We ran RPBE//rev-vdW-DF2 on F-precovered Ir(111) (11.6 F per nm²) with adsorbed CH₂CH₂I (periodic surface cell of 1.03 square nanometres) (remark: the same calculation in rev-vdW-DF2 missed its lab check on clean surfaces) and found that its formation energy (against CH4(g), HI(g) and H2(g)) is 1.29 eV and its change in adsorption energy from the clean surface (positive if weaker) is -0.50 eV.
We ran G0W0@ωB97X-D3(BJ)//ωB97X-D3(BJ) on gaseous SiMe2(NiPr2) (name: (diisopropylamido)dimethylsilicon) (remark: not checked against measurements) and found that its binding energy of occupied level 7 (counted from the highest, with levels of like energy grouped) is 11.8 eV, its binding energy of occupied level 8 (counted from the highest, with levels of like energy grouped) is 12.1 eV, its binding energy of occupied level 9 (counted from the highest, with levels of like energy grouped) is 12.6 eV, its binding energy of occupied level 10 (counted from the highest, with levels of like energy grouped) is 12.8 eV, its binding energy of occupied level 11 (counted from the highest, with levels of like energy grouped) is 13.5 eV and its binding energy of occupied level 12 (counted from the highest, with levels of like energy grouped) is 13.8 eV.
When an O dangling bond (backed by one Si) with added H near the interface of SiO2 on 3C-SiC(001) (3.6 Å into the amorphous SiO2 from interface 1) is calculated with HISS (remark: one site in one model; a lower structure may be missing; the same calculation in HSE06 missed its lab check), the passivation reaction energy (negative if exothermic) exchanging atoms with H2 molecules (Fermi level at mid-gap of 3C-SiC) is -3.30 eV.
When the recoil ejection of GeH2 from the surface of H-passivated Si₀.₅Ge₀.₅(100)-2×1 (one H on every dimer atom) after an uptake of 2.4 HCl/nm² (T = 0 K, supercell area 1.22 nm², one trajectory following a 6.415 eV outward normal recoil of the whole GeH₂ species, with its Ge atom 3.18 Å deeper than the topmost atom and 2 Ge–Si bonds to the surface) is calculated with r2SCAN molecular dynamics, the largest displacement in the slab (as the GeH2 comes clear) is 0.43 Å.